Calculated properties

GeMg$_{6}$O$_{8}$ (space group Fm$\bar{3}$m, cubic) was studied in PBEsol, where its Poisson's ratio (Hill average) equals 0.205, its longitudinal speed of sound in a polycrystal equals 8.597 km/s, its transverse speed of sound in a polycrystal equals 5.234 km/s and its elastic Debye temperature equals 802.3 K.

AlLiO$_{2}$ (space group P6$_{3}$/mmc, hexagonal) (at 8 GPa) was studied in MS-B86bl, where its computed smallest direct gap equals 4.695 eV.

Within HSE06, Sr6AsP2At3 (space group C2/m) (C2/m order with 33% unlike pairs) is found to have a computed band gap of 2.27 eV.

Within MACE-MPA-0 (machine-learned potential), C$_{2}$Ge$_{3}$La$_{4}$SnY$_{4}$ (space group Amm2, orthorhombic) is found to have a formation energy of -0.72 eV/atom.

Within PBEsol, Mn$_{2}$Pb$_{2}$Yb (space group I4/mmm, tetragonal) (remark: not the ground state) is found to have a volume of 21.5 Å³/atom.

Au$_{2}$CrPd$_{6}$ (space group C2/m, monoclinic) was studied in MACE-MPA-0 (machine-learned potential) (remark: not the ground state; without LO-TO splitting), where its highest zone-center phonon equals 176 cm-1.

ordered InP$_{0.2}$Sb$_{0.8}$ (space group R3m, rhombohedral) was studied in PBEsol, where its formation energy equals -0.07 eV/atom.

Within r²SCAN+D3(BJ), CTe$_{2}$ (space group P4$_{2}$/mnm, tetragonal) (at 1.5 GPa) is found to have a volume of 31.8 Å³/atom.

ScSiTe$_{3}$ (space group P$\bar{3}$1m, trigonal) was studied in rVV10, where its computed smallest direct gap equals 0.882 eV.

Within PBEsol, Pb$_{3}$STe$_{3}$Zn (space group R3m, rhombohedral) (on the lattice of Cd3ZnSTe3) (remark: doubtful: a control may not isolate what it is meant to, or may not be quite as described) is found to have an onset of strong absorption (10 per μm) of 0.709 eV, a reflectance at 589 nm of 42.19 %, a refractive index at 589 nm of 3.630, an extinction coefficient at 589 nm of 1.917, a refractive index at 193 nm of 0.961 and an extinction coefficient at 193 nm of 2.046.

HgSeTeZn (space group R3m, rhombohedral) was studied in LDA, where its lowest optical phonon at the zone centre (negative if imaginary) equals 28.83 cm⁻¹.

AgCdY (space group C2/m, monoclinic) was studied in HSE06 (remark: doubtful: it relaxed to a cell whose proportions differ from the given one's by over 8%), where its volume equals 23.5 Å³/atom.

Rh6CoNiAl8 (space group I4/mmm) (+3% biaxial strain in the (001) plane) was studied in r²SCAN+rVV10, where its density of states within about 0.4 eV of the Fermi level equals 0.370 states/eV per atom, its energy relative to the unstrained cell equals 26.23 meV/atom and its mean in-plane stress, positive in tension equals 10.66 GPa.

Ba3FeSn2O9 (space group P-3m1) was studied in HSE06, where its computed band gap equals 0.00 eV.

infinite-layer NiO$_{2}$Sr was studied in HSE06 (remark: doubtful), where its computed smallest direct gap equals 2.518 eV.

GeInTi$_{2}$ (space group P4/mmm, tetragonal) was studied in HSE12s, where its computed band gap equals 0.00 eV.